DFT results

HfScGa4 [Pmmm], 1 + 1 superlattice by DFT-PBEsol → volume 17 Å3/atom
SnSeS [#164], superlattice period 2 + 2 by HSE06+D3 → crystallographic density D$_{x}$ 5.092 g/cm3, average nearest-neighbour interatomic distance 2.628 Å, a-axis lattice constant 3.730 Å, c lattice constant 12.44 Å, mean interatomic distance between selenium and its 3 nearest neighbouring atoms 2.676 Å, mean interatomic distance between sulfur and its 3 nearest neighbouring atoms 2.579 Å [experiment: SnSeS (CdI2 type (C6), P-3m1): a = 3.723 Å]